Crystal; Space group; Case; Functional; Remark; Result
B2NP; I-42d; -2% uniaxial strain along [100]; DFT-HSE06; -; calculated minimum direct band gap 3.336 eV
GaB2NSb2; P3m1; -; DFT-HSE06; doubtful: it includes the strain energy of another functional's geometry; formation enthalpy 0.17 eV atom⁻¹
ordered Al₀.₄Sc₀.₆N; C2/m; -; DFT-HSE06; -; lowest Γ-point phonon frequency excluding acoustic modes (imaginary reported as negative) 156.3 cm-1
ordered Ca₂Pd₂Mg₀.₅Zn₀.₅; C2/m; -; HSEsol+SOC; -; N(E) within ~0.2 eV of EF 0.321 states/eV per atom
ordered Hf₀.₅Zr₀.₅CoAs; P-4m2; -; PBEsol+U; -; "hole eff. mass (directional harmonic avg.) 1.198 m₀; Hill-averaged shear modulus GH 92.73 GPa; polycrystalline Young's modulus (Hill) 236.3 GPa; elastic tensor component C11 295.8 GPa; elastic tensor component C12 122.0 GPa"
AlB₂Ga₂N₅; Imm2; at 4 GPa; r2SCAN+rVV10; -; lowest Γ-point phonon frequency excluding acoustic modes (imaginary reported as negative) 157.2 cm-1
AuGaHg₂Te₄; I-42m; -; DFT-PBEsol; without LO-TO splitting; highest optical phonon frequency at Γ 188 cm-1
Al2SeSCl2; P-1; -; rVV10; -; formation enthalpy -1.35 eV atom⁻¹
Sc3Pd2Cu; P4/mmm; -; DFT-r2SCAN; -; "phonon-limited in-plane resistivity ρab at 300 K 13.78 μΩ cm; c-axis electron-phonon resistivity at 300 K 21.23 μΩ cm; λep 0.412; average distance an electron travels between collisions at 300 K 6.524 nm"
Hf₂Se₃TaTe₃; P3m1; -3% biaxial strain in the (0001) plane; r2SCAN+D3(BJ); -; average volume per atom 25.4 A^3/atom
AsLiMg; F-43m; -; DFT-PBEsol; -; formation enthalpy -0.74 eV atom⁻¹
ordered Cu₃In₀.₅Ga₀.₅; P-6m2; -; DFT-PBEsol; -; "lowest Γ-point phonon frequency excluding acoustic modes (imaginary reported as negative) 92.86 cm-1; phonon-limited in-plane resistivity ρab at 300 K 6.202 μΩ cm; c-axis electron-phonon resistivity at 300 K 4.470 μΩ cm; λep 0.303; average distance an electron travels between collisions at 300 K 15.39 nm"